DFT results

* HCOOH* + F* → HCOO* + HF* on Ru(0001) (11.8 F/nm² precoverage), 1.02 nm² cell: RPBE//rev-vdW-DF2 (remark: only an estimate, as no saddle converged; it binds differently on the clean surface) energy of the transition state less that on the clean surface, both relative to the gas 2.11 eV
* O vacancy with Mg in place of Hf beside it near the interface of amorphous HfO2 on amorphous In2O3, 0.6 Å into the amorphous In2O3 from interface 1: HSE06 (remark: one site in one model) net spin moment (charge state -2) 0.00 μB
* pristine platinum (111) substrate, C atom (bonded to H and 2 O) of intact adsorbed HCOOH, coverage 0.94 per nm²: RPBE ΔSCF on r²SCAN+rVV10 geometries (remark: not checked against measurements) core-level C 1s binding-energy shift (relative to C bonded to H and 2 O in gaseous HCOOH, after adding the adsorbate-free surface's work function) -2.53 eV
* MoO2I on Mo(111): detailed balance with unit sticking on r²SCAN+rVV10//rev-vdW-DF2 (remark: the same calculation in rev-vdW-DF2 missed its lab check on binding energies; a pose with a barely broken bond is lower; some starts fell apart, so it may be short-lived) log10 of the desorption rate constant in s⁻¹ (200 °C) -61.1, log10 of the desorption rate constant in s⁻¹ (300 °C) -47.1, log10 of the desorption rate constant in s⁻¹ (400 °C) -37.3
* reactant complex of the gas-phase ligand exchange Cu(acac)2 + BCl3 → Cu(acac)Cl + BCl2OC(CH3)(CHC(CH3)(O)), doublet; acac: acetylacetonate: ωB97X-D3(BJ) Cu-O distance (bond that the reaction breaks) 1.98 Å, Cu-O Mayer bond order (bond that the reaction breaks) 0.80, B-Cl distance (bond that the reaction breaks) 1.87 Å, B-Cl Mayer bond order (bond that the reaction breaks) 1.05, Cu-Cl distance (bond that the reaction forms) 2.66 Å, Cu-Cl Mayer bond order (bond that the reaction forms) 0.21
* Ga-Zn-O in the amorphous phase (Ga:Zn at. ratio 1:1), Zn atom (bonded to 4 O at 1.91 to 2.08 Å) (the lower in coupling of 2 such), defect-free, quenched sample 8: HSE06 on r²SCAN geometries (remark: such values missed their lab check; a learned potential made the glass) quadrupole coupling C_Q of ⁶⁷Zn -21.8 MHz
* transition state of the gas-phase ligand exchange Rh(Me-amd)(CO)2 + AlCl3 → RhCl(CO)2 + Al(Me-amd)Cl2, singlet path, step 1 of 2; Me-amd: N,N'-dimethylacetamidinate: ωB97X-D3(BJ) Al-N distance (bond that the reaction forms) 1.89 Å, Al-N Mayer bond order (bond that the reaction forms) 0.71
* amorphous InGaZnO4 of low density (5.53 g/cm³), O atom (bonded to 2 Ga and 1 Zn; 2.62 Å from the defect) at interstitial H (charge -1; as H on metal; nearest metals Ga at 1.5 Å, Ga at 2.7 Å, Ga at 2.8 Å, Ga at 3.2 Å and Zn at 3.3 Å): r2SCAN (remark: such values missed their lab check; a learned potential made the glass; usually not the lowest form at this charge; includes a lasting rearrangement of the glass) quadrupole coupling C_Q of ¹⁷O -4.94 MHz, field-gradient asymmetry η 0.88